Simulation summary

ordered Ge0.25Si0.75O2 (space group Pmmm) was studied in PBEsol, where its total-energy difference E − E(ordered Immm) equals 7.917 meV/atom.